formula & space group & functional & calculated band gap E$_{g}$ [eV] \\
\hline
MgCd7SeTe7 & Pmm2 & HSE06 & 1.61 \\